Calculated properties

WC predicts that NiAs-type BeTe (P63/mmc) (remark: doubtful: it includes the strain energy of another functional's geometry) has an energy relative to the wurtzite structure of 431.3 meV/atom.

MACE-MPA-0 (machine-learned potential) predicts that AlN (P6_3/mmc, No. 194) (atoms initially in the NiAs-type arrangement) has an energy relative to the wurtzite structure of 275.4 meV/atom.

HSE06 predicts that InN (P6_3/mmc, No. 194) (remark: doubtful: it includes the strain energy of another functional's geometry) has an energy relative to the wurtzite structure of 399.2 meV/atom.

LDA gives rock salt ZnO (remark: doubtful: it includes the strain energy of another functional's geometry) an energy relative to the wurtzite structure of 108.0 meV/atom.

PBEsol predicts that BN (P6_3/mmc, No. 194) has an energy relative to the wurtzite structure of 1685 meV/atom.

r²SCAN predicts that MnN (P6_3/mmc, No. 194) (remark: not the ground state; doubtful: it includes the strain energy of another functional's geometry) has an energy relative to the wurtzite structure of -150.8 meV/atom.

PBE predicts that sphalerite-type CdSe has an energy relative to the wurtzite structure of -1.32 meV/atom.

PBE predicts that rock-salt GaN (Fm-3m) has an energy relative to the wurtzite structure of 477.3 meV/atom.

r²SCAN predicts that NaCl-type CuCl (remark: doubtful: it includes the strain energy of another functional's geometry) has an energy relative to the wurtzite structure of 111.8 meV/atom.

GFN1-xTB (tight binding) gives rock salt AlAs an energy relative to the wurtzite structure of -84.44 meV/atom.

r²SCAN predicts that SiC (P3m1) has an energy relative to the wurtzite structure of -3.21 meV/atom.

revPBE predicts that SnGe (F-43m) (remark: doubtful: it includes the strain energy of another functional's geometry) has an energy relative to the wurtzite structure of -16.68 meV/atom.

SevenNet-l3i5+D3(BJ) (machine-learned potential) predicts that CdS (P6_3/mmc, No. 194) has an energy relative to the wurtzite structure of 79.25 meV/atom.

PW91 gives zinc blende GaSb (F-43m, No. 216) (remark: doubtful: it includes the strain energy of another functional's geometry) an energy relative to the wurtzite structure of -13.05 meV/atom.

AM05 predicts that BP (P-6m2) (started as WC type) (remark: doubtful: it includes the strain energy of another functional's geometry) has an energy relative to the wurtzite structure of 1188 meV/atom.

LDA gives MgO (F-43m, No. 216) (remark: doubtful: it includes the strain energy of another functional's geometry) an energy relative to the wurtzite structure of 36.23 meV/atom.

RPBE+D3 gives CdTe (P6_3/mmc, No. 194) (remark: doubtful: it includes the strain energy of another functional's geometry) an energy relative to the wurtzite structure of 77.18 meV/atom.

PBEsol predicts that InP (P6_3/mmc, No. 194) (remark: doubtful: it includes the strain energy of another functional's geometry) has an energy relative to the wurtzite structure of 237.0 meV/atom.

AM05 gives zinc blende ZnSe (F-43m, No. 216) (remark: doubtful: it includes the strain energy of another functional's geometry) an energy relative to the wurtzite structure of -4.26 meV/atom.

PW91 predicts that beta-BeO (remark: doubtful: it includes the strain energy of another functional's geometry) has an energy relative to the wurtzite structure of 32.17 meV/atom.

r²SCAN gives zinc blende InSb (F-43m, No. 216) an energy relative to the wurtzite structure of -11.61 meV/atom.

PBEsol gives cubic AlP an energy relative to the wurtzite structure of -3.09 meV/atom.

PET-MAD-S 1.6 (machine-learned potential) predicts that delta-TaN has an energy relative to the wurtzite structure of -52.64 meV/atom.

LDA gives AgI (F-43m, No. 216) (sphalerite-type input structure) an energy relative to the wurtzite structure of -0.04 meV/atom.